DFT results

With DFT-PBEsol, we obtain for TaZrGe2 (P4/mmm, #123) a C$_{13}$ of 37.88 GPa, a C$_{33}$ of 355.2 GPa, a C$_{44}$ of 28.95 GPa, an orientationally averaged unscreened plasma frequency of 4.333 eV, a basal-plane Drude plasma energy ħω_p of 4.236 eV and a Drude plasma frequency for light polarized along c of 4.521 eV. With DFT-PBEsol, we obtain for CdGeN$_2$ (No. 166) a C$_{13}$ of 98.75 GPa, a C$_{33}$ of 359.8 GPa, a C$_{44}$ of 46.41 GPa, a ν$_H$ of 0.309, a longitudinal wave speed c$_L$ in a polycrystal of 6.089 km s⁻¹ and a polycrystalline shear wave velocity of 3.201 km s⁻¹.